When cubic GaP(110) on a rhombohedral ZnSnF<sub>6</sub>(01-12) substrate is calculated with r²SCAN+rVV10, the ideal work of separation is 0.667 J/m^2, the shortest distance across the interface is 1.98 Å and the interfacial dipole energy is -1.55 eV.